Simulation summary

Crystal; Space group; Case; Functional; Remark; Result
ordered Ge0.25Si0.75; #115; Be atom occupying a Si lattice site (Be_{Si}), ordered alloy, Wyckoff position 2g with 2 Si and 2 Ge neighbors at an average distance of 2.38 Å, most favorable growth conditions for this defect, Δμ_Be = 0 eV, Δμ_Si = 0 eV; r2SCAN with HSE06 band edges; not checked against measurements; "formation energy in the 0 charge state with the Fermi level at the valence band maximum 2.25 eV; formation energy in the -1 charge state with the Fermi level at the valence band maximum 2.30 eV; formation energy in the -2 charge state with the Fermi level at the valence band maximum 2.61 eV; defect formation enthalpy with the Fermi energy at midgap 1.69 eV"
an N vacancy near the interface of SiO2 on Si3N4; -; 6.2 Å into the amorphous Si3N4 from interface 2, at a site bonded to 3 Si; TASK; "one site in one model; the glass itself may hold the carrier; not converged with the cell's size; the same calculation in HSE06 missed its lab check"; ε(-3/-4) − E_VBM, a-Si3N4 4.03 eV
clean W(110) surface; -; "tetrakis(dimethylamido)hafnium adsorbed on a full inhibitor layer of 1,2,4-triazole (bound by triazole → C2H3N3*; 2.7 per nm²), surface cell area 1.48 nm²"; r2SCAN+rVV10; not checked against measurements; molecular ΔE_ads (negative for binding) -1.30 eV
monoclinic ZrO2; -; As at an interstitial site (As_{i}); hybrid DFT (HSE06); -; "nearest-neighbor As-O distance (charge state +5) 1.75 Å; nearest-neighbor As-O distance (charge state +3) 1.73 Å; nearest-neighbor As-O distance (charge state +1) 2.06 Å; nearest-neighbor As-O distance (charge state -1) 1.89 Å; nearest-neighbor As-Zr distance (charge state -3) 2.51 Å"
bare TiN(100) slab; -; "reaction Ru(EtCp)(dmpd) → Ru(dmpd)* + EtCp* (Ru(EtCp)(dmpd) = (2,4-dimethylpentadienyl)(ethylcyclopentadienyl)ruthenium) at a full inhibitor layer of butylphosphonic acid (bound by BuPO3H2 → PC4H10O3* + ½ H2; 5.6 per nm²), less one molecule per cell,, 1.78 nm² periodic slab, gas held at 10 Pa"; transition-state theory on r2SCAN+rVV10; "not checked against measurements; a surface atom is drawn up, over an unknown barrier; from a constrained structure, not a true saddle; its electronic state is in doubt; the final products' energy is unknown; the top may be a constrained point on the way into the layer; with estimated vibrations"; "log10(r_net / s⁻¹) per site at 150 °C, competing reactions neglected -92.9; log10(r_net / s⁻¹) per site at 250 °C, competing reactions neglected -75.5; log10(r_net / s⁻¹) per site at 350 °C, competing reactions neglected -63.6"
gas-phase reaction [CaH2]2 → 2 CaH2; -; -; a collision-limit estimate on ωB97M(2)//PBE0-D3(BJ); not checked against measurements; "log₁₀ of the upper-bound high-pressure-limit rate coefficient in s⁻¹ at 200 °C -6.2; log₁₀ of the upper-bound high-pressure-limit rate coefficient in s⁻¹ at 300 °C -2.1; log₁₀ of the upper-bound high-pressure-limit rate coefficient in s⁻¹ at 400 °C 0.8"
indium zinc oxide (amorphous, 1 In per 1 Zn); -; "Zn atom (bonded to 4 O and 1 H; to 4 O without the defect; 1.74 Å from the defect) at an O vacancy holding one H (charge -1; as H on metal; the missing O was bonded to 1 In and 3 Zn; nearest metals Zn at 1.8 Å, Zn at 2.1 Å, In at 2.2 Å, Zn at 2.4 Å and Zn at 3.3 Å)"; LAK on r2SCAN geometries; "such values missed their lab check; a learned potential made the glass; it may ionize in a larger cell; metals trap two of the electrons, and in HSE06 such forms are almost never as stable as charge +1"; ⁶⁷Zn quadrupolar coupling constant C_Q 15.4 MHz
a-In–Ga–Zn–O with cation ratio In:Ga:Zn = 4:2:3; -; "O atom (neighbours Ga at 1.88 Å (which has 4 O), In at 2.19 Å (5 O), In at 2.33 Å (6 O), In at 2.41 Å (6 O); 2.99 Å from the defect) at an O vacancy (charge +1; the missing O was bonded to 1 In and 2 Ga; nearest metals Ga at 1.8 Å, In at 1.9 Å, Ga at 2.9 Å, In at 3.0 Å and Zn at 3.3 Å)"; LAK on r2SCAN geometries; "a learned potential made the glass; this form is never the stable one in HSE06"; "s-like net spin within the atom's PAW radius 0.004 electrons; spin-up minus spin-down p occupancy of the atom's PAW sphere 0.060 electrons"
calcium- and titanium-codoped wurtzite GaN, with 8.33% and 8.33% of cation sites occupied, respectively; -; (0001) thin film under -2% biaxial strain, one quasirandom Ga40Ca4Ti4N48 supercell; r2SCAN+rVV10; -; "V per cation 23.02 Å³; unit-cell c/a ratio 1.662; mean u parameter 0.3741; average in-plane normal stress, (σ1 + σ2)/2, tension positive -7.7 GPa"
amorphous InGaZnO4 of low density (5.24 g/cm³); -; "O atom (bonded to 2 In and 2 Zn; to 2 In and 1 Zn without the defect; 2.37 Å from the defect) at interstitial H (charge -1; as H on metal; nearest metals In at 1.8 Å, In at 1.9 Å, Zn at 2.6 Å, Ga at 2.8 Å and In at 3.4 Å)"; HSE06 on r2SCAN geometries; "such values missed their lab check; a learned potential made the glass; usually not the lowest form at this charge; includes a lasting rearrangement of the glass"; ¹⁷O NMR quadrupolar coupling parameter C_Q -2.35 MHz
amorphous MoO3 with 4.1 OH per nm² (a model of molybdenum's native oxide); -; "reaction O-H* + Ru(tmm)(CO)3 → O-Ru(CO)3(tmm·H)* (Ru(tmm)(CO)3 = tricarbonyl(trimethylenemethane)ruthenium) at a full inhibitor layer of (dimethylamino)trimethylsilane (bound by SiMe3(NMe2) + H* → SiC3H9* + C2H7N; 2.7 per nm²), 1.46 nm² cell"; rev-vdW-DF2//r2SCAN+rVV10; "not checked against measurements; a surface atom is drawn up, over an unknown barrier; one patch of a glass that a learned potential made"; reaction energy from the separated reactants to the adsorbed products 0.18 eV
amorphous SiO2 with 4.1 OH per nm²; -; "tricarbonyl(1,3-cyclohexadiene)ruthenium adsorbed on a full inhibitor layer of trimethoxy(propyl)silane (bound by Si(nPr)(OMe)3 + H* → SiC5H13O2* + CH4O; 2.8 per nm²), 1.45 nm² cell, gas at 10 Pa"; transition-state theory on HSE06-D3(BJ)//r2SCAN+rVV10; "not checked against measurements; one patch of a glass that a learned potential made; the slab has a lower form; with estimated vibrations"; log10 θeq of the intact molecule at 250 °C, neglecting reactions -9.3
adsorbed Nb(CH3O) on Si-terminated NbSi2(10-12); -; -; RPBE//rev-vdW-DF2; the same calculation in rev-vdW-DF2 missed its lab check; energy of formation from Nb(s), CH4(g), H2O(g) and H2(g) -0.30 eV
the aqueous cleavage of the Ga-O bond of Ga(OH)F(H2O)-OGa(OH)2(H2O) (a cluster model of Ga2O3) by HCl; -; 3 further explicit waters, etchant at 1 mol/L, its parts already together, a path on which the metal first binds the new group; r2SCAN-D4/SMD//B3LYP-D4; "this method missed its lab check; includes the metal's uptake of water; the metal may hold too few waters; forms with a further bridge, which can be much lower, were left out"; "free energy of the pre-reaction complex with respect to the isolated reactants at 25 °C -46.3 kJ mol⁻¹; first transition-state free energy referenced to the reactants at infinite separation (gallium–chlorine bond formation, 25 °C) -17.4 kJ mol⁻¹; Gibbs free energy of the intermediate (bond intact, new non-water ligand on the metal) relative to the separated reactants at 25 °C -53.6 kJ mol⁻¹; ΔG of TS2 vs. separated reactants (Ga–O cleavage, 25 °C) -13.3 kJ mol⁻¹; ΔGPC relative to isolated reactants (T = 25 °C) -41.4 kJ mol⁻¹"
gas-phase ligand exchange Ru(C2H5)Cp(CO)2 + Al(CH3)3 → Ru(CH3)Cp(CO)2 + Al(C2H5)(CH3)2; -; -; r2SCAN-D4//ωB97X-D3(BJ); "not checked against measurements; a lower saddle may exist"; H(TS) − ΣH(isolated starting reactants) at 298 K for step 2 of 2 on the singlet path 120.3 kJ mol⁻¹
*SiH2Cl → *SiHCl + *H over Mo(110); -; -; harmonic transition-state theory on rev-vdW-DF2; this method missed its lab check on barriers; "log10(k1/s⁻¹), forward step, T = 200 °C 11.6; log10(k1/s⁻¹), forward step, T = 300 °C 11.8; log10(k1/s⁻¹), forward step, T = 400 °C 12.0; log10(k_rev/s⁻¹) at 300 °C, per site at unit coverages 8.3"
[Sn(HO2)(OH)4(H2O)]⁻ in aqueous solution; -; "octahedral, singlet, ligand bound by 1 O, protonated at O; ligand, in any protonation state: peroxide"; ωB97M-V/SMD//B3LYP-D4 with 12 explicit outer waters; -; summed IAO partial charge of the outer waters -0.35 e
amorphous In-Ga oxide (In:Ga = 1:2); -; "H atom (neighbours Ga at 1.67 Å (which has 4 O), In at 2.04 Å (5 O); nearest O at 2.48 and 2.49 Å) at an O vacancy holding one H (charge 0; as H on metal; the missing O was bonded to 3 In and 1 Ga; nearest metals Ga at 1.8 Å, In at 2.2 Å, In at 2.4 Å, In at 2.8 Å and Ga at 3.0 Å)"; HSE06 on r2SCAN geometries; "not checked against measurements; a learned potential made the glass; this form is never the stable one in HSE06"; "one-third of the trace of the ¹H hyperfine tensor 22.8 MHz; ¹H A-tensor principal value (smallest by absolute value) 20.3 MHz; A_mid(¹H) (hyperfine principal value of intermediate magnitude) 20.8 MHz; largest-magnitude eigenvalue of the ¹H hyperfine matrix 27.3 MHz"
Si3N4; -; primary Si recoil, β-Si3N4 structure, PKA coordinated by 4 N, 182-atom supercell, 0 K, recoil toward a bonded neighbor ~3° off that bond axis, 3° from the direction to a bonded atom, 90° from the c axis, impact parameter 0.1 Å with the N atom 1.7 Å ahead, single trajectory at a PKA energy of 22.6 eV; DFT (r2SCAN); not checked against measurements; maximum potential energy along the trajectory relative to the perfect crystal 16.91 eV
solution-phase reaction HBr + In(OH)2(NH2)(H2O) → NH3 + InBr(OH)2(H2O) (solvent: water); -; 1 M undissociated species in pure water, implicit solvent only; LC-ωPBE-D3(BJ)/SMD//B3LYP-D4; checked against only a few measurements; ΔG of reaction (25 °C) -62.2 kJ mol⁻¹
isolated neutral As–Ag atom pair; -; lowest-energy state found, separate α and β spatial orbitals; scalar-relativistic r2SCAN; -; "number of excess majority-spin electrons at a distance of 1.5 Å 2; number of excess majority-spin electrons at a distance of 1.6 Å 2; number of excess majority-spin electrons at a distance of 1.8 Å 2; number of excess majority-spin electrons at a distance of 2 Å 2; number of excess majority-spin electrons at a distance of 2.2 Å 2"
reaction 4/3 AlH3(N(CH3)3)(g) + 1/2 [RuCl4]2(g) → Ru(s) + 4/3 AlCl3(g) + 4/3 N(CH3)3(g) + 2 H2(g); -; -; r2SCAN+rVV10//rev-vdW-DF2; this method missed its lab check, putting depositions too far uphill; "ΔEel for the reaction -5.35 eV; free energy change of the reaction at 200 °C, 1 bar of each gas -7.16 eV; free energy change of the reaction at 300 °C, 1 bar of each gas -7.51 eV; free energy change of the reaction at 400 °C, 1 bar of each gas -7.86 eV"
the reaction Co(iPr-dad)* → Co(CH3CH(CH3)NCHCNCH(CH3)CH3)* + H* on Si-terminated CoSi2(111); -; iPr-dad: 1,4-diisopropyl-1,4-diazabutadiene; harmonic transition-state theory on r2SCAN+rVV10//rev-vdW-DF2; "the same calculation in rev-vdW-DF2 missed its lab check on barriers; the barrier may be too low, as DFT didn't follow the whole path"; "log10(k1/s⁻¹), forward step, T = 200 °C 5.4; log10(k1/s⁻¹), forward step, T = 300 °C 6.8; log10(k1/s⁻¹), forward step, T = 400 °C 7.8; log10(k_rev/s⁻¹) at 300 °C, per site at unit coverages 1.0"
N on O's site in amorphous In-Ga-Zn oxide (In:Ga:Zn = 10:1:1); -; charge 0, with N bonded to Ga at 1.93 Å, In at 2.21 Å, In at 2.33 Å; DFT (r2SCAN); a learned potential made the glass; atoms-in-molecules (AIM) charge on that nitrogen atom -1.14 e
wurtzite CoO(0001) with 5.7 bridging OH per nm² (a model of cobalt's native oxide); -; "H2 adsorbed on a full inhibitor layer of acetylacetone (enol) (bound by Hacac + OH* → C5H7O2* + H2O; 2.8 per nm²), 1.40 nm² cell"; HSE06-D3(BJ)//r2SCAN+rVV10; r2SCAN+rVV10 missed its lab check on layers' densities and losses; molecular ΔE_ads (negative for binding) -0.10 eV
non-crystalline Al2O3 with 7.2 surface OH groups per square nanometer; -; "reaction [C8H17S]* + MoO2Cl2 → Cl* + [C8H17S]MoO2Cl at a full inhibitor layer of 1-octanethiol (bound by OctSH + OH* → C8H17S* + H2O; 4.5 per nm²), 1.11 nm² periodic slab, gas held at 10 Pa"; transition-state theory on HSE06-D3(BJ)//r2SCAN+rVV10; "not checked against measurements; from a constrained structure, not a true saddle; one patch of a glass that a learned potential made; the slab has a lower form; the top may be a constrained point on the way into the layer; with estimated vibrations"; "log10(r_net / s⁻¹) per site at 250 °C, competing reactions neglected 0.8; log10(r_net / s⁻¹) per site at 400 °C, competing reactions neglected 0.5; log10(r_net / s⁻¹) per site at 550 °C, competing reactions neglected 0.4"
fluorite-type AuGa2; -; single-crystalline, specularity parameter p = 0, average over crystal orientations; r2SCAN + SOC + a Boltzmann size-effect model; "not checked against measurements; its bulk resistivity comes from a calculation that missed its lab check"; "line resistivity at 295 K (5 nm CD, aspect ratio 1) 33.4 uOhm cm; line resistivity at 295 K (10 nm CD, aspect ratio 1) 22.1 uOhm cm; line resistivity at 295 K (20 nm CD, aspect ratio 1) 16.4 uOhm cm; line resistivity at 295 K (50 nm CD, aspect ratio 1) 13.0 uOhm cm"
A-La2O3; -; Sb atom occupying a La lattice site (Sb_{La}), charge -2, on the O site with 4 La at 2.37 to 2.45 Å, atom: O with 5 La at 2.37 to 2.88 Å and 2 O at 2.89 to 3.00 Å, 3.0 Å from the defect; HSE06 ΔSCF on r2SCAN geometries; such values missed their lab check; "ΔEB(O 1s) relative to the same site in the perfect lattice -0.45 eV; O 1s core-level binding energy shift relative to the average over O sites in the perfect crystal -0.71 eV"
Sb on the Si site at the (114)[1-10] symmetric tilt grain boundary in C11b MoSi2; -; Si-site substitution, d = 2.0 Å from the GB plane, GB area per solute 0.81 nm²; DFT (r2SCAN); not checked against measurements; E_seg vs. substitutional solute in bulk MoSi2 (E_seg < 0: segregation favored) -0.86 eV
a-SiN:H with 20 at.% H (Si44N62H26 model); -; reaction Si-H + H2 → Si-H + H2 of one molecule with one Si-H bond, at one 1.48 Å Si–H bond selected for a low transition-state energy, attacked Si coordinated by 1 H and 3 N, leaving H by 1 Si; r2SCAN+rVV10; "the glass is a bond-switching model; an exchange, so it measures only a rearrangement of the glass"; ZPE of products minus ZPE of reactants (free gas and empty glass as reactants, by-product removed to the gas phase) 0.00 eV
freestanding HfO2 membrane with (110) faces and 5 cation layers, derived from the monoclinic P21/c polymorph; -; bare surfaces; r2SCAN+rVV10; not checked against measurements; "average Bader charge on the cations of cation plane 1, counting from the surface of higher vacuum energy 2.57 e; average Bader charge on the cations of cation plane 2, counting from the surface of higher vacuum energy 2.64 e; average Bader charge on the cations of cation plane 3, counting from the surface of higher vacuum energy 2.65 e; average Bader charge on the cations of cation plane 4, counting from the surface of higher vacuum energy 2.63 e; average Bader charge on the cations of cation plane 5, counting from the surface of higher vacuum energy 2.58 e"
rutile GeO2; #136; vacancy on the O sublattice (V_{O}), charge +1, spin 1/2, about C2v symmetry, nucleus: O with 3 Ge at 1.88 to 1.90 Å, 1.9 Å from the atom with the most spin, mean of 4 alike; r2SCAN on HSE06 geometries; this charge is never the stable one; "¹⁷O CQ 7.86 MHz; net spin within the atom's Voronoi cell 0.038 electrons"